1. ZrAl3 in I4/mmm, cleavage on the (110) plane, D023 structure, a cut that shares one atomic plane's atoms between the two sides, with Al outermost on both sides: r2SCAN+rVV10 on r2SCAN geometries (remark: not checked against measurements; r2SCAN probably overstates the clean faces' magnetism) relaxed work of separation (both faces together, in the 1×1 cell) 3.64 J/m²
2. PdCu$_{3}$ in Pm$\bar{3}$m, no. 221, (111) cleavage, L1₂ structure, cleaved between planes 2.12 Å apart, both faces terminated by mixed Cu–Pd layers: RPBE on rescaled r2SCAN geometries (remark: not checked against measurements) relaxed work of separation (both faces together, in the 1×1 cell) 2.15 J/m², rigid work of separation (both faces together, unrelaxed) 2.17 J/m², peak traction (in rigid separation, estimated at r2SCAN's peak opening) 17.5 GPa
3. HfSi2 in Cmcm, cleavage on the (110) plane, C49 structure, axes c < a < b, cut between atomic planes 0.70 Å apart, with Si outermost on both sides: r²SCAN (remark: not checked against measurements; r2SCAN probably overstates the clean faces' magnetism; may depend on the slab's thickness; the slab may have begun to change phase, so it may depend on the thickness) relaxed work of separation (both faces together, in the 1×1 cell) 3.77 J/m²
4. Au in Fm-3m, cleavage on the (110) plane, cut between atomic planes 1.46 Å apart: r²SCAN (remark: not checked against measurements) relaxed work of separation (both faces together, in the 1×1 cell) 2.18 J/m², rigid work of separation (both faces together, unrelaxed) 2.31 J/m², peak traction (in rigid separation) 13.8 GPa, opening at the peak traction 0.6 Å, rigid work of separation per broken bond 0.29 eV
5. Ir in Fm$\bar{3}$m, no. 225, (111) cleavage through a layer of substitutional Cd on Ir sites, 3.91 Cd atoms/nm² (1 per 4 primitive surface cells), charge-neutral supercell, cleaved between atomic layers 2.22 Å apart: r2SCAN+rVV10 on r2SCAN geometries (remark: not checked against measurements) relaxed work of separation (both faces together) 4.95 J/m²